Computed values

- GeSeS [#7]: DD-RSH-CAM with spin-orbit coupling calculated excess of the least direct gap over the band gap by DD-RSH-CAM 0.37 eV
- GeSi$_{3}$C$_{4}$ [#31]: DD-RSH-CAM with spin-orbit coupling calculated excess of the least direct gap over the band gap by DD-RSH-CAM 0.27 eV
- In3GaO6 [Ia-3]: DD-RSH-CAM with spin-orbit coupling calculated excess of the least direct gap over the band gap by DD-RSH-CAM 0.08 eV
- HfRaN$_{2}$ [#129]: DD-RSH-CAM with spin-orbit coupling calculated excess of the least direct gap over the band gap by DD-RSH-CAM 0.14 eV
- thallium(I) orthovanadate [#173]: DD-RSH-CAM with spin-orbit coupling calculated excess of the least direct gap over the band gap by DD-RSH-CAM 0.26 eV
- WTeF$_{4}$ [#107]: DD-RSH-CAM with spin-orbit coupling calculated excess of the least direct gap over the band gap by DD-RSH-CAM 0.13 eV
- HfAgCsSe$_{3}$ [#63]: DD-RSH-CAM with spin-orbit coupling calculated excess of the least direct gap over the band gap by DD-RSH-CAM 0.00 eV
- Pt$_{3}$CdO$_{6}$ [#65]: DD-RSH-CAM with spin-orbit coupling calculated excess of the least direct gap over the band gap by DD-RSH-CAM 0.05 eV
- Ta$_{2}$Tl$_{3}$K$_{8}$O$_{6}$F$_{9}$ [#107]: DD-RSH-CAM with spin-orbit coupling calculated excess of the least direct gap over the band gap by DD-RSH-CAM 0.74 eV
- Zn$_{2}$HgSi$_{3}$As$_{6}$ [#24]: DD-RSH-CAM with spin-orbit coupling calculated excess of the least direct gap over the band gap by DD-RSH-CAM 0.00 eV
- silicon diselenide [#14]: DD-RSH-CAM with spin-orbit coupling calculated excess of the least direct gap over the band gap by DD-RSH-CAM 0.19 eV
- natisite-type TiLi$_{2}$GeO$_{5}$: DD-RSH-CAM with spin-orbit coupling calculated excess of the least direct gap over the band gap by DD-RSH-CAM 0.35 eV